Relaxed structures from a DFT study of Al on Si's site next to P on Si's site in Si2N2O (Cmc21)

They can include metastable forms and reference structures, such as a clean host or a free molecule. Learned potentials proposed many of the starting structures, and made any amorphous part.

A periodic cell (AlN64O32PSi62, charge -2), relaxed in HSEsol:
160
Lattice="-4.4282 -8.2274 -9.672 4.4282 8.2274 -9.672 13.2845 2.7425 0" pbc="T T T"
N 1.94 -0.68 -17.684
N 6.375 2.08 -17.663
N 11.348 2.06 -17.688
O 8.867 1.151 -17.169
O 13.29 3.88 -17.19
Si 1.57 0.825 -16.921
Si 7.304 0.845 -16.908
Si 10.44 0.815 -16.923
Si 11.728 3.551 -16.902
N 2.483 -2.092 -15.284
N 10.836 0.645 -15.294
N 1.964 0.676 -15.27
N 2.471 3.443 -15.297
N 11.369 3.409 -15.253
N 6.924 0.695 -15.243
N 6.411 3.432 -15.248
O 0.009 -1.147 -14.815
O 8.84 -1.142 -14.78
O 4.44 1.646 -14.839
O 8.913 4.346 -14.641
Si 1.563 -0.843 -14.512
Si 7.286 -0.816 -14.5
Si 10.413 -0.816 -14.509
Si 2.87 1.942 -14.528
Si 5.991 1.932 -14.507
Si 7.342 4.654 -14.477
Si 11.724 1.904 -14.431
Si 10.507 4.61 -14.407
N 6.389 -3.426 -12.855
N 2.007 -0.763 -12.902
N 11.248 1.986 -12.893
N 2.556 2.134 -12.893
N 15.237 7.584 -12.865
N 2.511 -3.464 -12.837
N 6.884 -0.684 -12.842
N 10.702 -0.748 -12.828
N 6.311 2.059 -12.828
N 6.925 4.795 -12.821
N 10.888 4.894 -12.759
O 13.182 3.627 -12.573
O 8.822 6.663 -12.366
O -0.022 -4.336 -12.336
O 4.442 -1.66 -12.296
O 8.789 1.101 -12.294
O 4.435 3.983 -12.275
Si -1.597 -4.659 -12.102
Si 1.544 -4.65 -12.087
Si 2.86 -1.941 -12.099
Si 6.004 -1.938 -12.082
Al 1.577 0.81 -12.126
Si 7.243 0.815 -12.074
Si 10.398 0.849 -12.144
Si 2.866 3.586 -12.106
Si 5.979 3.572 -12.074
Si 7.272 6.304 -12.087
Si 10.384 6.384 -12.07
P 12.26 4.533 -11.723
N -1.953 -4.798 -10.429
N 1.924 -4.788 -10.415
N 6.914 -4.813 -10.431
N 2.489 -2.064 -10.418
N 6.389 -2.086 -10.416
N 6.858 0.654 -10.408
N 10.766 0.719 -10.449
N 2.458 3.427 -10.438
N 6.375 3.406 -10.415
N 11.46 3.579 -10.431
N 6.921 6.154 -10.417
N 10.663 6.261 -10.368
N 11.344 8.948 -10.41
N 15.224 8.91 -10.436
N 1.902 0.686 -10.341
O -0.006 -6.613 -9.902
O 4.43 -3.895 -9.899
O -0.005 -1.166 -9.912
O 8.853 -1.126 -9.9
O 4.403 1.638 -9.908
O 8.861 4.305 -9.902
O 4.431 7.085 -9.93
O 13.251 7.134 -9.886
Si 11.72 1.994 -9.794
Si -1.578 -6.295 -9.676
Si 1.558 -6.284 -9.656
Si 2.861 -3.555 -9.668
Si 5.999 -3.579 -9.657
Si 1.556 -0.818 -9.665
Si 7.285 -0.834 -9.656
Si 10.426 -0.778 -9.702
Si 2.82 1.918 -9.671
Si 5.968 1.911 -9.66
Si 7.298 4.642 -9.672
Si 10.413 4.695 -9.661
Si 5.998 7.399 -9.671
Si 11.686 7.44 -9.653
Si 14.833 7.403 -9.684
Si 16.146 10.14 -9.674
N 11.314 2.112 -8.085
N -1.948 -6.154 -8.014
N 2.501 -3.42 -7.994
N 6.377 -3.435 -7.994
N 1.929 -0.702 -7.977
N 6.915 -0.696 -7.985
N 10.815 -0.652 -8.035
N 2.495 2.068 -7.987
N 6.354 2.053 -7.995
N 6.917 4.794 -8.011
N 10.784 4.843 -7.991
N 15.224 7.542 -8.025
N 11.33 7.58 -7.983
O 0.01 -4.335 -7.487
O 4.442 -1.611 -7.462
O 8.849 1.141 -7.503
O 4.427 3.895 -7.48
O 13.288 3.893 -7.493
O 8.844 6.643 -7.505
Si -1.57 -4.641 -7.278
Si 1.569 0.82 -7.258
Si 10.435 0.859 -7.305
Si 11.714 3.581 -7.291
Si 7.282 6.301 -7.26
Si 1.577 -4.647 -7.236
Si 2.87 -1.92 -7.236
Si 6.009 -1.945 -7.213
Si 7.286 0.815 -7.247
Si 2.855 3.572 -7.247
Si 5.991 3.564 -7.249
Si 10.409 6.336 -7.243
N 2.513 -2.075 -5.563
N 1.941 0.667 -5.584
N 6.909 0.673 -5.581
N 10.8 0.7 -5.627
N 2.472 3.409 -5.584
N 6.376 3.409 -5.588
N 11.351 3.431 -5.613
N 10.777 6.181 -5.579
N 6.392 -2.091 -5.549
O 0.002 -1.151 -5.096
O 8.855 -1.114 -5.053
O 4.425 1.598 -5.089
O 8.863 4.329 -5.081
Si 10.429 -0.804 -4.856
Si 11.72 1.927 -4.861
Si 1.568 -0.838 -4.838
Si 7.283 -0.826 -4.813
Si 2.857 1.913 -4.839
Si 5.989 1.914 -4.832
Si 7.293 4.653 -4.836
Si 10.428 4.663 -4.848
N 1.908 -0.696 -3.163
N 6.895 -0.623 -3.152
N 2.51 2.035 -3.166
N 6.345 2.072 -3.162
N 11.35 2.075 -3.189
O 8.857 1.181 -2.655
O 13.291 3.893 -2.652
Si 1.571 0.817 -2.419
Si 10.426 0.841 -2.429
Si 7.29 0.864 -2.404
Si 11.725 3.567 -2.423
N 1.949 0.673 -0.754
